Computed values

MACE-MPA-0 (machine-learned potential) predicts that Ti₅Cu (P4/mmm) has a V/N of 16.4 A^3/atom.

PBEsol predicts that ordered Mg₀.₄Cd₀.₆S (R3m) (+1.5% biaxial strain in (0001), no Poisson relaxation) has a wavenumber of the lowest-lying optical phonon at the Brillouin zone centre (negative if imaginary) of 31.61 cm-1, an average ε_∞ of 5.351, an isotropically averaged refractive index n(λ → ∞) of 2.313 and a n_e − n_o of -0.039.